DFT results

crystal & theory & remark & energy of the substitutional As above the most stable state of As there [eV] & energy of the pair of substitutional As and a vacancy on Cu sites above the most stable state of As there [eV] \\
\hline
As diffusion in bulk fcc Cu & PBEsol & the same calculation in r2SCAN missed its lab check & 0.00 & 0.96 \\